Task: estimate the TASK result for interstitial H near the interface of HfO2 on Si(001) (0.7 Å into the amorphous HfO2 from interface 1, the upper (001) face of Si against HfO2, bonded to 1 O at charge +1, bonded to 1 Hf + 1 Si at charge -1) (remark: one site in one model; one charge is only metastable; its depth differs with its charge; the same calculation in HSE06 missed its lab check).
Answer: (+1/-1) charge transition level above the Si VBM 1.10 eV

Q: What does TASK give for interstitial H near the interfaces of ZrO$_{2}$ over SiO$_{2}$ on Si(001) (interface 2, first SiO$_{2}$/ZrO$_{2}$ contact, site 2.1 Å inside a-SiO$_{2}$, coordinated by 1 O at q = +1, by 1 Zr at q = -1) (remark: one site in one model; one charge is only metastable; the same calculation in HSE06 missed its lab check)?
A: The (+1/0) charge transition level above the Si VBM is 2.38 eV and the (0/-1) charge transition level above the Si VBM is -2.25 eV.